Calculated properties

[HISS] β-Si3N4 (P63/m, #176), substitutional technetium on the silicon site, total spin moment of 1 μB in the -2 charge state and 0 μB in the -3 charge state, with a metastable structure in the -3 charge state (remark: one charge is never the lowest (negative U); a lower electronic state was found; such values missed their lab check): free-to-bound emission linewidth at 0 K (hole capture in charge state -3) = 0.51 eV
[r2SCAN+rVV10] m-ZrO2(-111) fluorinated to 18.0 F per nm², reaction Zr* + CO(g) → Zr(CO)* at a top Zr atom (originally bonded to 6 F; already out on the surface, 6.4 Å from its lattice site), 1.33 nm² supercell with the surface rebuilt (remark: not checked against measurements; a state may be metastable; the surface has many rebuilt forms, and lower ones may exist; the surface is metastable, as it has a lower form): energy change on ligand uptake = -0.58 eV
[HSE06 on r2SCAN geometries] a-InGaO (In:Ga = 1:1), In atom (with a share of the trapped electrons; neighbours O at 2.12, 2.20, 2.25, 2.40 and 2.59 Å; nearest metal In at 2.70 Å; 2.92 Å from the defect) at interstitial H (charge -1; as a hydroxyl; nearest metals Ga at 2.3 Å, Ga at 2.6 Å, In at 2.6 Å, In at 2.9 Å and Ga at 3.1 Å) (remark: such values missed their lab check, which had only other elements; a learned potential made the glass; metals trap two of the electrons, and in HSE06 such forms are almost never as stable as charge +1; includes a lasting rearrangement of the glass): QCC C_Q for In-115 = -321 MHz, EFG asymmetry parameter η = 0.18
[r2SCAN+rVV10] α-quartz SiO2(10-10) with 7.6 vicinal silanols per nm², etch step (*O)3SiF + HF(g) + HF(g) → (*O)2SiF2 + *OH + HF(g) (HF breaking the Si-O back bond, with a second HF as the proton's relay), 1.31 nm² cell (remark: the reference surface relaxed to a lower form): ν_imag(TS) (lower bound) = 492 cm⁻¹